Computed values

InTlS2-II (11-20) surface in R-3m, d_slab = 3.8 Å by GGA-PBEsol → surface energy 0.2 J/m²
InAg3 (10-10) surface in P-3m1, d_slab = 10.4 Å by PET-OMat-S (machine-learned potential) → surface energy 0.4 J/m²
Ag (11-20) surface in R-3m, d_slab = 5.7 Å by SCC-DFTB (tight binding) → surface energy 1.2 J/m² [observed: Ag (phase not stated): mean surface energy 1.12 J/m² (at melting point)]
Al2NiNb (100) surface in I-4m2, d_slab = 7.5 Å by r²SCAN (remark: doubtful: it includes the strain energy of another functional's geometry) → surface energy 1.9 J/m²
Zn2STe in R3m, (11-20) surface, 6.2 Å film by PBE+D3 (remark: doubtful: it includes the strain energy of another functional's geometry) → surface energy 0.5 J/m²
rocksalt MgO (001) surface, d_slab = 8.5 Å by r²SCAN (remark: doubtful: it includes the strain energy of another functional's geometry) → surface energy 1.2 J/m² [observed: surface energy 1.2 J/m² ((001) face, extrapolated to 0 K, cleavage or contact angle)]
AlCoRhTi (110) surface in P4mm, d_slab = 6.4 Å by r²SCAN (remark: doubtful: it includes the strain energy of another functional's geometry) → surface energy 1.8 J/m²
Cu2Ni (100) surface in Immm, d_slab = 5.0 Å by PET-OMat-S (machine-learned potential) → surface energy 2.0 J/m²
Co4HfZrSi4 in C2/m, (010) surface, 5.5 Å film by PET-OMat-S (machine-learned potential) → surface energy 2.4 J/m²
NiHfSi (110) surface in F-43m, d_slab = 4.0 Å by rev-vdW-DF2 (remark: doubtful: it includes the strain energy of another functional's geometry) → surface energy 2.4 J/m²
Al3NiRu (110) surface in I4mm, d_slab = 4.4 Å by r²SCAN (remark: doubtful: it includes the strain energy of another functional's geometry) → surface energy 1.8 J/m²
rutile VO2 (100) surface in P42/mnm, d_slab = 6.9 Å by PET-OMat-S (machine-learned potential) → surface energy 1.0 J/m²
MoNb2N3 (100) surface in Cmcm, d_slab = 13.1 Å by GGA-PBE (remark: doubtful: it includes the strain energy of another functional's geometry) → surface energy 2.4 J/m²
Si3C2Ge in C2, (100) surface, 10.2 Å film by PW91 (remark: doubtful: it includes the strain energy of another functional's geometry) → surface energy 0.8 J/m²
β-Si3N4 (0001) surface, d_slab = 7.3 Å by PW91 (remark: doubtful: it includes the strain energy of another functional's geometry) → surface energy 2.7 J/m² [observed: Si3N4 (phase not stated): mean surface energy 1.8 J/m² (powder, clean, not oxidised)]
anatase (TiO2), (100) face, d_slab = 7.5 Å by PBE+U (remark: doubtful: it includes the strain energy of another functional's geometry) → surface energy 0.6 J/m² [observed: TiO2 (anatase, I41/amd): mean surface energy 0.74 J/m² (anhydrous surface)]